Zn₄CdSSe₄ (Imm2), (100) face, film thickness 6.1 Å by DFT-PBE => ionization potential 5.76 eV
alpha-calcium hydride, (010) face, film thickness 8.8 Å by DFT-PBEsol => ionization potential 4.27 eV